Calculated properties

PET-MAD-S 1.6 (machine-learned potential) run on Ru6Al5Sn [Cmmm] finished: K0 = 198 GPa
MACE-MPA-0 (machine-learned potential) run on CaCo2Sn7 [I4/mmm] finished: K0 = 66 GPa
PET-OMAD-S (machine-learned potential) run on Cd2GeSiN4 [I-4] finished: K0 = 167 GPa
MACE-MPA-0 (machine-learned potential) run on AgRuNi2C [P4/mmm] finished: K0 = 183 GPa
LDA run on AgHg2GaS4 [I-42m] finished: K0 = 74 GPa
GGA-PBEsol run on Zn3Sn2Se2Te3 [C2/m] finished: K0 = 46 GPa
MACE-MPA-0 (machine-learned potential) run on InAl5As3Bi3 [P3m1], on the lattice of InAl5As3Sb3 finished: K0 = 67 GPa
GGA-PBEsol run on La6MoO12 [R-3] finished: K0 = 132 GPa
MACE-MPA-0 (machine-learned potential) run on Mn2CoAuSb2 [P-4m2] finished: K0 = 100 GPa
MACE-MPA-0 (machine-learned potential) run on Mn7Ru [Im-3m] finished: K0 = 86 GPa
MACE-MPA-0 (machine-learned potential) run on Sr2LuNbO6 [C2/m] finished: K0 = 137 GPa
MACE-MPA-0 (machine-learned potential) run on PtAuSe2 [P2/m] finished: K0 = 65 GPa